Simulation summary

CsBa2Cr2F11 (I4/mmm)
functional: r2SCAN+U
5p-projected electron count per Cs site in the occupied bands: 6.0
barycentre of the filled part of the Cs 5p band referenced to the valence band edge E_v: -5.88 eV
5p-projected electron count per Ba site in the occupied bands: 5.9
barycentre of the filled part of the Ba 5p band referenced to the valence band edge E_v: -10.50 eV
3d-projected electron count per Cr site in the occupied bands: 3.9
barycentre of the filled part of the Cr 3d band referenced to the valence band edge E_v: -1.96 eV

TlGd(SeO4)2 (P-3m1)
functional: DFT-r2SCAN
avg. spin mag. moment per Gd (own + induced): 7 Bohr magnetons

FeAlTiO5 (Cmc21)
functional: r2SCAN+U shifted to the HSE06 gap
a-axis refractive index at 589 nm: 2.14
refractive index along the b axis at 589 nm: 2.18
n (E ∥ c, λ = 589 nm): 2.08

orthorhombic PdAg2Al6 (#71)
functional: DFT-r2SCAN
bare conduction-electron plasma energy E_p: 7.87 eV
lowest of the three principal unscreened plasma energies: 7.72 eV
lowest volume plasmon energy E_p: 15.17 eV
−ε_1/ε_2 at 633 nm: 1.4
solar energy absorption of an opaque layer: 26 %
visible transmittance T_vis at a film thickness of 10 nm: 54 %

rhombohedral FeCuZn2 (#166)
functional: DFT-r2SCAN
V_zz(Zn): -3.69 ×10²¹ V/m²
asymmetry parameter of the electric field gradient at Zn: 0.00
absolute value of the nuclear quadrupole coupling constant of zinc: 10.9 MHz
highest zero-field quadrupole resonance frequency of the Zn nuclei: 3.27 MHz

L12 FeNi3
functional: DFT-r2SCAN
average Bader volume of Fe: 10.1 Å³
average Bader volume of Ni: 11.1 Å³

tetragonal Cs2PdH2 (#139)
functional: r2SCAN+rVV10 shifted to the HSE06 gap
RI (long-wavelength limit): 2.19
high-frequency relative permittivity: 4.81
RI at 589 nm: 2.84
long-wavelength refractive-index anisotropy: 0.258
double refraction for 589 nm light: 0.993
photon energy hν at the 1 per micron onset of direct absorption: 2.11 eV

monoclinic K3Sm2YSe6 (#12)
functional: r2SCAN+rVV10
remark: 4f levels left out
hull distance: 1 meV per atom
ρ: 4.64 g/cm^3